| formula | space group | case | method | result |
|---|---|---|---|---|
| PdAl<sub>3</sub> | #62 | (100) surface, film thickness 13.4 Å | PET-OMAD-S (machine-learned potential) | γ<sub>surf</sub> 1.48 J m⁻² |
| BaSrGa4O8 | P-31m | neutral Ga vacancy, 42-atom cell | r²SCAN | total spin moment m<sub>s</sub> of the cell 3 μB; largest atomic spin magnetic moment 0.575 μB |